Simulation summary

According to M06-SX, Ta3Mo [P2/m] has a theoretical band-gap energy of 0.0 eV.